Simulation summary

We ran MACE-MPA-0 (machine-learned potential) on substitutional Sb on the Ge site (SbGe) in Ca5GaGe2 (I4/mcm) (1 in 8) and found that its substitution energy E_sub is -0.52 eV. We ran HSE on Sr2MgSb2(110) surface (Cmc21) (9.2 Å film) and found that its calculated electronic band gap is 1.22 eV. We ran r²SCAN on Cl substituting for S (site 1 of 6) in TaMoS3Te (Pm) (1 in 12) and found that its D(E) averaged from about 0.4 eV below to about 0.4 eV above E_F is 0.422 states/eV per atom. We ran GGA-PBEsol on TiTaWAl (P4mm) and found that its volume is 16.1 Å^3/atom.